crystal	symmetry	case	method	remark	result
CdLiPSe₄	I4̄	lead at the lithium position (PbLi), 1-in-5 replacement	r2SCAN+rVV10+SOC	doubtful: it includes the strain energy of another functional's geometry	substitution energy 3.32 eV
UGa3	Pm-3m	neutral U vacancy, 32-atom cell, U-rich	r2SCAN	doubtful: it includes the strain energy of another functional's geometry	formation enthalpy 2.90 eV
AlAgAu₂ (110) surface	P4/mmm	film thickness 8.7 Å	PBEsol	-	work function 4.72 eV
Cs2SnZn2Te4	C2/m	(010) surface, 6.7 Å film	r2SCAN	-	specific surface energy 0.28 J/m²
Sn₂InAu₄Pd	Pm	-	PBEsol	-	density of states N(E) averaged over approximately EF ± 0.4 eV 0.330 states/eV per atom
AlZnY₂	P4/mmm	neutral antisite yttrium on the aluminum sublattice (YAl), 32-atom simulation cell	r2SCAN+SOC	-	density of states N(E) averaged over approximately EF ± 0.4 eV 0.755 states/eV per atom
black P	Cmce	Cl substituting for P, 1 in 24	r2SCAN	doubtful: it includes the strain energy of another functional's geometry	substitution energy 2.02 eV
Y₂CaO₄	Fd3̄m	lead at the yttrium position (PbY), 1-in-16 replacement	r2SCANh	-	theoretical largest Eg near the Fermi energy 2.735 eV; theoretical highest occupied to lowest unoccupied eigenvalue gap 1.042 eV; total spin magnetic moment of the cell 1 Bohr magnetons; maximum atom-resolved spin moment 0.212 Bohr magnetons
Sn₂CuPdLa (010) surface	P2₁/m	film thickness 8.9 Å	PET-OMat-S (machine-learned potential)	-	specific surface energy 0.87 J/m²
VInO3	R3c	-	TM	-	reflectivity at 589 nm 17.80 %; RI at 589 nm 2.451; extinction coefficient κ (λ = 589 nm) 0.129; RI at 193 nm 2.115; extinction coefficient κ (λ = 193 nm) 1.391
HfTa5Mn6	Cmmm	(010) surface, 12.9 Å film	PBEsol	-	magnetic moment 0.23 Bohr magnetons per atom
ordered Sr₀.₅Ca₀.₅Ag	P4/mmm	yttrium at the strontium position (YSr), 1-in-8 replacement	r2SCAN	-	substitution energy 0.02 eV